Simulation summary

Q: What does PET-OMAD-S (machine-learned potential) give for a neutral Sn antisite on the Si site (SnSi) (site 1 of 5) in Sn2Ge5Si5 [P1] (supercell size: 36 atoms, reference: pure elements)?
A: The formation enthalpy is 0.0 eV.

Q: What does SevenNet-l3i5 (machine-learned potential) give for a neutral Si antisite on the Ge site (SiGe) (site 1 of 3) in ordered Ge0.375Si0.625 [R3m] (Ge-rich case, periodic cell with 32 atoms)?
A: The formation enthalpy is -0.1 eV.

Q: What does SevenNet-l3i5 (machine-learned potential) give for a neutral Fe-on-Pd antisite in FePd [R-3m] (32-atom cell, Fe-rich)?
A: The formation enthalpy is 0.1 eV.

Task: estimate the DFT-PBE result for a neutral Cr vacancy (site 1 of 2) in WCr3O8 [Cmmm] (24-atom cell, from the pure elements) (remark: doubtful: it includes the strain energy of another functional's geometry).
Answer: formation enthalpy 4.9 eV